Computed values

With optB88-vdW//rev-vdW-DF2, we obtain for CO2 on Si-terminated Mo3Si(110) with 3.0 preadsorbed CO per nm² (supercell area of 1.35 nm²) (remark: the same calculation in rev-vdW-DF2 missed its lab check on clean surfaces) an Ead (negative = bound) of -0.57 eV and a change in adsorption energy relative to the clean surface (positive = weaker binding) of -0.12 eV.

Calculations on AlCl(ads) on (Al,Rh)-terminated RhAl(110) with P preadsorbed at 7.9 nm⁻² (supercell area of 1.01 nm²) with RPBE//rev-vdW-DF2 (remark: the same calculation in rev-vdW-DF2 missed its lab check on clean surfaces; the surface itself rearranges; the layer rearranges into a lower form than its reference; the search may have missed a lower arrangement of the layer) yield an Ead (negative = bound) of -1.59 eV and a change in adsorption energy relative to the clean surface (positive = weaker binding) of 1.08 eV.

With r2SCAN+rVV10, we obtain for RuO4 adsorbed on bare Cu(100) (coverage 0.99 per nm², intact) (remark: this method missed its lab check) an energy of adsorption, negative when adsorption is favorable of -3.67 eV.

With rev-vdW-DF2//r2SCAN+rVV10, we obtain for CHF3 adsorbed on bare Si0.5Ge0.5(100), with buckled dimers (p(2×2)) (coverage 0.82 per nm², intact) (remark: the same calculation in r2SCAN+rVV10 missed its lab check; one random arrangement of the alloy) an energy of adsorption, negative when adsorption is favorable of -0.21 eV.

With optB88-vdW//rev-vdW-DF2, we obtain for NiCl2 on Si-precovered (15.6 nm⁻²), Si-terminated NiSi2(111) (supercell area of 1.15 nm²) (remark: the same calculation in rev-vdW-DF2 missed its lab check on clean surfaces; an adsorbed state may be short-lived; it may split as it lands) an Ead (negative = bound) of -3.08 eV and a change in adsorption energy relative to the clean surface (positive = weaker binding) of 0.10 eV.

With ωB97M-V//r2SCAN+rVV10, we obtain for aniline adsorbed on Si(111), with one OH on each top Si atom (intact molecule, surface coverage 0.87 nm^-2) (remark: not checked against measurements; an idealized termination) an energy of adsorption, negative when adsorption is favorable of -0.82 eV.

Calculations on CO/HfSi(210) (Si termination, lattice parameters b < c < a) with RPBE//rev-vdW-DF2 (remark: the same calculation in rev-vdW-DF2 missed its lab check) yield an Ead (negative = bound) of -0.83 eV and a reaction energy to form it from the gases CH4, H2O and H2 of 1.89 eV.

Calculations on atomic Cl adsorbed on Al-terminated θ-CuAl2(001) precovered with 6.2 C2H5 per nm² (1.46 nm² cell) with r2SCAN+rVV10//rev-vdW-DF2 (remark: the same calculation in rev-vdW-DF2 missed its lab check on clean surfaces; the surface itself rearranges; the layer has a lower arrangement that the search missed) yield an Ead (negative = bound) of -3.55 eV and a change in adsorption energy relative to the clean surface (positive = weaker binding) of 0.36 eV.

Calculations on Al(N(CH3)2)2F adsorbed on a (10-11)-oriented, aluminum-terminated Ni2Al3 substrate with r2SCAN+rVV10//rev-vdW-DF2 (remark: the same calculation in rev-vdW-DF2 missed its lab check) yield an Ead (negative = bound) of -3.56 eV and an energy of formation from Al(s), CH4(g), NH3(g), HF(g) and H2(g) of -1.12 eV.

With RPBE-D3//r2SCAN+rVV10, we obtain for EtSH adsorbed on fluorinated MgO(111), with 13.1 bridging F per nm² (intact molecule, surface coverage 1.09 nm^-2) (remark: not checked against measurements) an energy of adsorption, negative when adsorption is favorable of -0.33 eV.

Calculations on NF3 on the clean rutile SnO2(110) surface (intact molecule, surface coverage 0.78 nm^-2) with r2SCAN+rVV10 (remark: not checked against measurements; depends on the slab's thickness; at best metastable, as a reacted form is lower in r2SCAN+rVV10) yield an energy of adsorption, negative when adsorption is favorable of -0.57 eV.

Calculations on adsorbed N2H4 on a hydroxylated monoclinic HfO2(-111) slab with 2.3 terminal OH, 2.3 bridging OH and 2.3 H2O per square nanometre (intact molecule, surface coverage 0.76 nm^-2) with HSE06-D3//r2SCAN+rVV10 (remark: not checked against measurements) yield an energy of adsorption, negative when adsorption is favorable of -1.45 eV.

With r2SCAN+rVV10//rev-vdW-DF2, we obtain for SiH2Cl2 adsorbed on Ru/Si-terminated CsCl-type RuSi(110) precovered with 3.1 PF3 per nm² (supercell area of 0.97 nm²) (remark: the same calculation in rev-vdW-DF2 missed its lab check on clean surfaces; it may split as it lands) an Ead (negative = bound) of -1.41 eV.

With RPBE//rev-vdW-DF2, we obtain for MoF6 on the (321) surface of molybdenum precovered with 10.8 NH species per nm² (supercell area of 1.11 nm²) (remark: the same calculation in rev-vdW-DF2 missed its lab check on clean surfaces) an Ead (negative = bound) of -1.76 eV.

Calculations on CH3(ads) on Si-terminated t-WSi2(112) (F precoverage = 16.9 nm⁻²) (supercell area of 1.24 nm²) with rev-vdW-DF2 (remark: this method missed its lab check on clean surfaces; the surface itself rearranges; the layer has a lower arrangement that the search missed; may include a further rebuilding of the surface) yield an Ead (negative = bound) of -2.09 eV.

Calculations on SiH2I2 on hydroxylated β-Ga2O3(010) with 5.8 μ1-OH and 5.8 bridging OH per nm² (intact molecule, surface coverage 0.73 nm^-2) with HSE06-D3//r2SCAN+rVV10 (remark: not checked against measurements; at best metastable, as a reacted form is lower in r2SCAN+rVV10) yield an energy of adsorption, negative when adsorption is favorable of -0.83 eV.

With rev-vdW-DF2, we obtain for Ru(CH2CHCHCH2)(CO)3 on the (0001) surface of ruthenium precovered with 7.5 NH species per nm² (supercell area of 1.59 nm²) (remark: this method missed its lab check on clean surfaces; a ligand is bound by another atom than usual; the layer has a lower arrangement that the search missed) an Ead (negative = bound) of -2.82 eV.

Calculations on Ir(EtCp)(cod) adsorbed on Ir(211) precovered with 7.7 NH per nm² (1.82 nm² cell, cod: 1,5-cyclooctadiene) with rev-vdW-DF2 (remark: this method missed its lab check on clean surfaces; an adsorbed state may be short-lived) yield an Ead (negative = bound) of -1.07 eV.

With optB88-vdW//rev-vdW-DF2, we obtain for Rh(EtCp)(cod) adsorbed on Rh(111) precovered with 7.6 O per nm² (1.57 nm² cell, cod: 1,5-cyclooctadiene) (remark: the same calculation in rev-vdW-DF2 missed its lab check on clean surfaces; includes a transfer of charge that depends on the cell, and is probably overstated; the layer has a lower arrangement that the search missed; the search may have missed a lower arrangement of the layer) an Ead (negative = bound) of -1.66 eV.

Calculations on NbI5 on Si-terminated NbSi2(10-12) with 6.5 preadsorbed CH3 per nm² (supercell area of 1.53 nm²) with optB88-vdW//rev-vdW-DF2 (remark: the same calculation in rev-vdW-DF2 missed its lab check on clean surfaces; the surface itself rearranges; includes a transfer of charge that depends on the cell, and is probably overstated; may include a further rebuilding of the surface) yield an Ead (negative = bound) of -1.41 eV.

With rev-vdW-DF2//r2SCAN+rVV10, we obtain for Ta(NtBu)(NEt2)3 adsorbed on Ge(100)-(2×1), with one H on each dimer atom (intact molecule, surface coverage 0.39 nm^-2) (remark: not checked against measurements) an energy of adsorption, negative when adsorption is favorable of -0.73 eV.

Calculations on Al(CH3)2Cl(ads) on (Al,Sc)-terminated Al3Sc(111) with Br preadsorbed at 7.7 nm⁻² (supercell area of 1.16 nm²) with rev-vdW-DF2 (remark: this method missed its lab check on clean surfaces) yield an Ead (negative = bound) of -0.49 eV.

Calculations on Si2H6 adsorbed on the Si-terminated (011) surface of MnP-type RhSi (axes b < a < c) with 8.8 Cl per nm² adsorbed beforehand (supercell area of 1.58 nm²) with rev-vdW-DF2 (remark: this method missed its lab check on clean surfaces; an adsorbed state may be short-lived) yield an Ead (negative = bound) of -0.31 eV.

With optB88-vdW//rev-vdW-DF2, we obtain for TiI4 adsorbed on Al-terminated γ-TiAl(110) precovered with 17.5 Al per nm² (supercell area of 1.37 nm²) (remark: the same calculation in rev-vdW-DF2 missed its lab check on clean surfaces; an adsorbed state may be short-lived; it may split as it lands) an Ead (negative = bound) of -2.03 eV.